Computed values

Q: What does PBE0-D3(BJ) give for the gas-phase reaction GaF3 → GaF2 + F?
A: The reactant Ga-F distance to the leaving group is 1.715 angstrom, the total WMBO to the leaving ligand is 0.74, the relaxed stretching force constant of the bond being broken is 473 N/m, the Q_Bader(L), L = leaving ligand, reactant geometry is -0.69 e and the electronic dissociation energy to unrelaxed fragments is 492 kJ mol⁻¹.